Calculated properties

Compound	Space group	Case	observed	Method	Remark	Result
ZrTiGe2O8	Immm	neutral Ti-on-Zr antisite, 48-atom cell, from the pure elements	-	r2SCAN	-	ΔE_f 0.66 eV
ordered BaZr0.5Ti0.5O3	No. 225	neutral missing Zr atom (V_Zr), 40-site supercell	-	PBE	doubtful: the moment doesn't fit the electron count, so bands are partly filled on this k-mesh	total magnetization of the cell 3.333 Bohr magnetons; largest local magnetic moment (spin contribution) 0.327 Bohr magnetons
HgGeSe2	No. 31	-	-	HSE06	-	calculated minimum direct band gap 1.049 eV
IrSbS	No. 31	-	IrSbS (pyrite type, P213): density = 10.45 g/cm³ (298 K, ordered, X-ray density)	LDA	-	lattice parameter along the a axis 3.828 Å; b-axis lattice constant 4.880 Å; unit cell dimension c 5.993 Å; density 10.27 g cm⁻³; mean NN distance 2.432 Å; shortest interatomic distance d_min 2.384 Å
Cu2Al3	P-3m1	Zn substituting for Al (11-fold site), under +1.6% of biaxial strain in the (0001) plane, 1 in 27	-	LDA	-	electronic DOS in a window of about ±0.4 eV centered on the Fermi energy 0.284 states/eV per atom
In8O11N	No. 1	two dopants in close proximity	-	r2SCAN+rVV10	doubtful: it includes the strain energy of another functional's geometry	energy of the pair relative to the two isolated defects 0.098 eV
TaP	P-6m2	(11-20) surface, 11.5 Å film	-	PBEsol	-	E_vac − E_F 4.22 eV
delta-Ni3Sb	-	(100) slab, 6.3 Å thick film	-	PET-OMat-S (machine-learned potential)	-	surface formation energy 1.18 J/m2
ordered Zr0.75Ti0.25O2	No. 121	neutral missing O atom (V_O) (3-fold site), 24-site supercell	-	PBEsol	-	calculated widest DOS gap near the Fermi level E_F 2.351 eV; calculated ε(lowest unoccupied) − ε(highest occupied) 0.643 eV
TiWCN	No. 156	(11-20) slab, 5.7 Å thick film	-	LDA	-	E_vac − E_F 4.42 eV
gallium phosphide (GaP)	-	Se substitutional on P (Se_P), 1-in-16 replacement	-	WC	doubtful: it includes the strain energy of another functional's geometry	energy of substitution 0.81 eV
SrPbHf2O6	No. 121	-	-	WC	doubtful: it includes the strain energy of another functional's geometry	E_f -3.13 eV per atom
PdPt7Ge4Si4	Cm	-	-	PBEsol	doubtful: it includes the strain energy of another functional's geometry	E_f -0.62 eV per atom
zinc metagermanate ilmenite	-	-	-	PBE	-	Γ-point frequency of the computational cell's topmost phonon branch 651.6 cm⁻¹
ordered Hf0.5Ti0.5WO4	No. 47	-	-	PBE	-	mean atomic volume 11.7 Å³ per atom
WO3	Cmcm	-	-	r2SCAN	-	lattice parameter along the a axis 5.468 Å; b-axis lattice constant 5.495 Å; unit cell dimension c 7.480 Å